First-principles data

Q: What does r²SCAN on HSE06 geometries give for Sc_Hf in monoclinic hafnium oxide (#14) (charge state 0, total spin 1/2, approximate point group C1) (remark: a lower, rearranged state exists)?
A: The net unpaired spin on all hafnium atoms combined is -0.04 electrons, the net unpaired spin on all oxygen atoms combined is 1.05 electrons and the net unpaired spin on all scandium atoms combined is -0.01 electrons.